Simulation summary

Rb2ScSi4O10F in I4/m / r2SCAN + SOC / valence-band spin splitting: 0.00 meV / linear-in-k valence-band spin-splitting parameter: 0.00 eV Å / spin-orbit-induced spin splitting in the conduction band: 0.00 meV / k-linear conduction-band spin-splitting coefficient: 0.00 eV Å
Rb4PdAs2S8 in P-1 / r2SCAN + SOC / valence-band spin splitting: 0.00 meV / linear-in-k valence-band spin-splitting parameter: 0.00 eV Å / spin-orbit-induced spin splitting in the conduction band: 0.00 meV / k-linear conduction-band spin-splitting coefficient: 0.00 eV Å
C14H14O3S in P-1 / r2SCAN + SOC / valence-band spin splitting: 0.00 meV / linear-in-k valence-band spin-splitting parameter: 0.00 eV Å / spin-orbit-induced spin splitting in the conduction band: 0.00 meV / k-linear conduction-band spin-splitting coefficient: 0.00 eV Å
Au<sub>3</sub>NbSe<sub>2</sub>Te<sub>2</sub> in Cmm2 / r2SCAN + SOC / valence-band spin splitting: 10 meV / linear-in-k valence-band spin-splitting parameter: 0.36 eV Å / spin-orbit-induced spin splitting in the conduction band: 0.00 meV / k-linear conduction-band spin-splitting coefficient: 0.13 eV Å